DFT results

CdBa$_2$N$_2$ (#139) / r2SCAN / formation enthalpy: -0.4 eV/atom
β-chromium phosphate / r2SCAN / formation enthalpy: -2.4 eV/atom
ordered Ni$_2$Ge$_{0.5}$Si$_{0.5}$ (#187) / r2SCAN / modulus of rigidity: 59 GPa / elastic modulus (E): 161 GPa
SnMg$_2$PbO$_6$ (#146), lithium on the magnesium site (LiMg) / the study of a defect (r²SCAN, against HSE06's band edges, with one trapped carrier's self-interaction removed) / dopant defect formation energy with E$_F$ at the centre of the gap: 1.37 eV
WTa$_3$S$_8$ (#8) / r²SCAN+rVV10 / interlayer sliding barrier: 1.71 meV/Å² / sliding energy barrier (higher value if there are two interlayer gaps): 1.71 meV/Å²
GeTa10Mo6Se31 (R3m) / r²SCAN+rVV10 / formation enthalpy: -0.8 eV/atom
SnZn$_3$Cu$_2$Ni$_2$ (#224) / r2SCAN / cell volume per atom: 13 A^3/atom
(111)-oriented Mn$_2$Nd$_2$O$_7$ surface (#227) / r2SCAN (remark: may be polar) / E$_{surf}$: 1.1 J/m^2